Calculated properties

| Formula | Theory | Electron barrier from the first layer into the second layer [eV] | Hole barrier from the first layer into the second layer [eV] | Theoretical band gap E_g of the first layer [eV] | Theoretical band gap E_g of the second layer [eV] |
|---|---|---|---|---|---|
| In0.25Al0.125Ga0.625As/Al0.1875Ga0.8125As0.75Sb0.25 interface, pseudomorphic on GaAs(001) | HSE06+SOC | 0.296 | -0.261 | 1.16 | 1.19 |